Computed values

1. Cu2CdSiS3Se (space group Cm), Cl substituting for S (site 1 of 2), 1 in 12: HSE06 calculated widest band gap in the vicinity of the Fermi level 1.726 eV, calculated energy separation between the highest filled and lowest empty states 0.000 eV
2. PtSnMoS$_6$ (space group P312, No. 149), freestanding sheet, 2 layers: LDA (remark: doubtful: the cells may differ in a second way, such as a distortion that only some of them made, so their differences needn't come from the stated change) IP 5.98 eV
3. Sn5S6 (space group C2/m), (110) surface, 11.8 Å film: PBEsol (remark: doubtful: the cells may differ in a second way, such as a distortion that only some of them made, so their differences needn't come from the stated change) CBM depth below vacuum 4.51 eV
4. Pb$_3$Mn$_3$P$_2$TeO$_{14}$ (space group P321, No. 150): HSE06 (remark: not the ground state) a-axis length 8.574 Å, c-axis lattice parameter 5.339 Å
5. In$_3$BiTe (space group P2$_1$/m, No. 11): PET-MAD-S 1.6 (machine-learned potential) (remark: doubtful: it relaxed to a cell whose proportions differ from the given one's by over 8%) G$_{VRH}$ 9.51 GPa, isotropic Young's modulus in the Voigt–Reuss–Hill (VRH) scheme 22.21 GPa, Poisson's ratio (Hill) 0.167, isotropic aggregate V$_P$ 1.885 km/s, polycrystalline shear wave velocity 1.191 km/s, θ$_D$ from the mean sound velocity 120.8 K
6. Cs$_4$CuAg$_3$O$_4$ (space group Fmm2, No. 42): MACE-MPA-0 (machine-learned potential) V/N 27.6 A^3/atom
7. NbW, thin film exposing the (010) face, about 11 Å thick ({100} on the underlying cubic axes), with Mo for the outermost W: r²SCAN calculated energy gap 0.00 eV
8. HfTi$_4$C$_5$ (space group I4/m, No. 87): MACE-MPA-0 (machine-learned potential) G$_{VRH}$ 190.8 GPa, isotropic Young's modulus in the Voigt–Reuss–Hill (VRH) scheme 457.3 GPa, elastic modulus C$_{11}$ 536.1 GPa, elastic modulus C$_{12}$ 121.9 GPa, elastic modulus C$_{13}$ 98.23 GPa, elastic modulus C$_{33}$ 562.6 GPa
9. FrHPo(010) slab (space group Amm2, No. 38), 9.4 Å film: HSE06 surface energy 0.18 J/m^2
10. TbCuAs$_2$ (space group P4/nmm, No. 129): PBEsol density of states N(E) averaged over approximately E$_F$ ± 0.4 eV 1.754 states/eV per atom, spin polarization around the Fermi energy -85.40 %, maximum local spin moment 5.910 μ_B
11. MgCu2SnSe4 (space group P-42m): r²SCAN a-axis length 5.795 Å, c-axis lattice parameter 5.716 Å
12. Hf$_2$RuAl$_3$ (space group R$\bar{3}$m, No. 166), neutral Al-on-Hf antisite (Al$_{\mathrm{Hf}}$), 24-atom cell, from the pure elements: PET-OMat-S (machine-learned potential) E$_f$ 0.77 eV
13. Ag$_2$CrGaF$_8$(010) slab (space group Cmmm, No. 65), 7.6 Å film: r²SCAN IP 6.92 eV
14. Mg$_3$RhAg$_2$ (space group P$\bar{3}$m1, No. 164): MACE-MPA-0 (machine-learned potential) G$_{VRH}$ 30.09 GPa, isotropic Young's modulus in the Voigt–Reuss–Hill (VRH) scheme 79.39 GPa, elastic modulus C$_{11}$ 130.0 GPa, elastic modulus C$_{12}$ 52.77 GPa, elastic modulus C$_{13}$ 38.81 GPa, elastic modulus C$_{33}$ 138.4 GPa
15. Sc2Ir6B (space group Fm-3m): PBEsol lowest zone-centre optic mode frequency (negative when imaginary) 111.3 1/cm
16. CaBiO$_3$ (space group C2/c, No. 15), neutral Bi vacancy defect (Vac$_{\mathrm{Bi}}$) (site 1 of 2), 40-atom cell, from the pure elements: r²SCAN+D3(BJ)-ATM E$_f$ 5.52 eV
17. V$_3$CoNi$_2$Si$_3$ (space group P3m1, No. 156): HSE06 calculated energy gap 0.00 eV
18. LiSc2NbN4 (space group Fmm2): r²SCAN conduction-band effective mass 0.53 m_e
19. MgY$_2$Pd$_3$Al$_4$ (space group P$\bar{4}$m2, No. 115), Cu-on-Pd substitution (Cu$_{\mathrm{Pd}}$) (8-fold site), 1 in 12: AM05 (remark: doubtful: it includes the strain energy of another functional's geometry) substitution energy 1.48 eV
20. Nb$_2$CuAl$_3$ (space group P6$_3$/mmc, No. 194): PET-OMat-S (machine-learned potential) G$_{VRH}$ 99.02 GPa, isotropic Young's modulus in the Voigt–Reuss–Hill (VRH) scheme 241.0 GPa, elastic modulus C$_{11}$ 277.2 GPa, elastic modulus C$_{12}$ 65.03 GPa, elastic modulus C$_{13}$ 76.28 GPa, elastic modulus C$_{33}$ 287.4 GPa
21. IrAsTe (space group Pca21), (010) surface, 12.3 Å film: TASK IP 4.93 eV
22. MnRuIrGa (space group R3m, No. 160): PBEsol+DMFT maximum long-time d-shell magnetic moment in the paramagnetic phase 3.228 μ_B, maximum instantaneous local moment of a d shell 3.465 μ_B
23. BaZn$_5$ (space group Cmcm, No. 63), Au-on-Zn substitution (Au$_{\mathrm{Zn}}$) (site 2 of 3), 1 in 20: PET-OMAD-S (machine-learned potential) substitution energy -0.53 eV
24. D019 Ti$_3$Al, Ag-on-Al substitution (Ag$_{\mathrm{Al}}$), 1 in 6: mBEEF calculated energy separation between the highest filled and lowest empty states 0.000 eV
25. AuAl (space group P6$_3$/mcm, No. 193): LDA density of states N(E) averaged over approximately E$_F$ ± 0.4 eV 0.214 states/eV per atom
26. Sr$_2$NiPt$_5$Ga$_8$ (space group Cm, No. 8), middle pair: rev-vdW-DF2 density of states N(E) averaged over approximately E$_F$ ± 0.4 eV 0.445 states/eV per atom
27. Li$_2$PbO$_3$(010) slab (space group C2/c, No. 15), 13.9 Å film: r²SCAN CBM depth below vacuum 4.10 eV
28. thiospinel Lu$_2$FeS$_4$, Se-on-S substitution (Se$_{\mathrm{S}}$), 1 in 16: vdW-DF-C09 density of states N(E) averaged over approximately E$_F$ ± 0.4 eV 0.489 states/eV per atom, spin polarization around the Fermi energy -97.54 %, net μ$_{spin}$ per cell 16 μ_B, maximum local spin moment 3.368 μ_B
29. TiAgCu$_4$ (space group F$\bar{4}$3m, No. 216), neutral Cu vacancy defect (Vac$_{\mathrm{Cu}}$), 24-atom cell, from the pure elements: PBEsol E$_f$ 1.05 eV
30. tetragonal Mg$_2$TiO$_4$, Zr-on-Ti substitution (Zr$_{\mathrm{Ti}}$), 1 in 4: r²SCAN-L substitution energy -0.36 eV
31. PdAuBi6 (space group R-3): PBEsol lowest zone-centre optic mode frequency (negative when imaginary) 24.35 1/cm
32. Ba$_2$ZnSn (space group P2$_1$/m, No. 11), Sb-on-Sn substitution (Sb$_{\mathrm{Sn}}$), 1 in 8: HSE06 calculated energy separation between the highest filled and lowest empty states 0.000 eV